DFT results

Formula	Space group	Method	Result
Mg4AuSn3	P4/mmm	r2SCAN	Fermi-level DOS including spin-orbit effects 0.35 per eV per atom
tetragonal Fr2EuBr4	I4/mmm	r2SCAN+rVV10	magnitude of m_s(Eu) with SOC 6.84 Bohr magnetons; net spin moment μ_S from a spin-orbit calculation 6.98 μB per formula unit
monoclinic La6Bi2Sb3Te	C2/m	r2SCAN+rVV10	⟨q_Bader⟩(La) 1.57 e; ⟨q_Bader⟩(Bi) -1.56 e; ⟨q_Bader⟩(Sb) -1.65 e; ⟨q_Bader⟩(Te) -1.35 e
K2TbErTe4	P2/m	r2SCAN+rVV10	atomic volume 34.6 A^3/atom